r2SCAN meta-GGA run on sodium gallate (#33) finished: density = 3.95 g/cc, ΔE vs. competing phases = -118 meV atom⁻¹, atomization energy per atom = 4.46 eV per atom [measured: density = 3.91 g/cm³ (β-NaFeO2 type)]
r2SCAN meta-GGA run on Sr7Mn6O20 (#38) finished: density = 5.01 g/cc, ΔE vs. competing phases = 61 meV atom⁻¹, atomization energy per atom = 5.22 eV per atom
r2SCAN+rVV10 run on RbGdO2 (R-3m) finished: density = 6.53 g/cc, ΔE vs. competing phases = -131 meV atom⁻¹, atomization energy per atom = 5.63 eV per atom
r2SCAN meta-GGA run on Cd2Fe3Ti4 (#139) finished: density = 6.96 g/cc, ΔE vs. competing phases = 31 meV atom⁻¹, atomization energy per atom = 4.01 eV per atom, Fermi-level density of states = 0.62 per eV per atom
r2SCAN meta-GGA run on GaTa2C MAX phase (#194) finished: density = 13.00 g/cc, ΔE vs. competing phases = -11 meV atom⁻¹, atomization energy per atom = 7.17 eV per atom, Fermi-level density of states = 0.38 per eV per atom [measured: density = 13.01 g/cm³ (X-ray diffraction)]
r2SCAN meta-GGA run on Sn2CaSrSe2S2 (#139) finished: density = 4.60 g/cc, ΔE vs. competing phases = 60 meV atom⁻¹, atomization energy per atom = 4.07 eV per atom, Fermi-level density of states = 0.00 per eV per atom
r2SCAN meta-GGA run on Cu5MoRe3Te16 (P-42m) finished: density = 6.41 g/cc, atomization energy per atom = 3.30 eV per atom, Fermi-level density of states = 0.19 per eV per atom
r2SCAN+rVV10 run on CaCuGa6 (P4/mmm) finished: density = 6.01 g/cc, ΔE vs. competing phases = -9 meV atom⁻¹, atomization energy per atom = 3.38 eV per atom, Fermi-level density of states = 0.21 per eV per atom
r2SCAN+U run on Cr4Al3MnO12 (#2) finished: density = 4.77 g/cc, ΔE vs. competing phases = 34 meV atom⁻¹
r2SCAN+rVV10 run on Sn5In2Zn5N12 (#8) finished: density = 6.64 g/cc, ΔE vs. competing phases = 35 meV atom⁻¹, atomization energy per atom = 3.81 eV per atom
r2SCAN meta-GGA run on Pb13Cu2Pd11Zr13 (#1) finished: density = 10.00 g/cc, ΔE vs. competing phases = 26 meV atom⁻¹, atomization energy per atom = 4.74 eV per atom, Fermi-level density of states = 0.21 per eV per atom
r2SCAN meta-GGA run on Ag2SbAsO6 (#74) finished: density = 6.82 g/cc, ΔE vs. competing phases = 42 meV atom⁻¹, atomization energy per atom = 3.85 eV per atom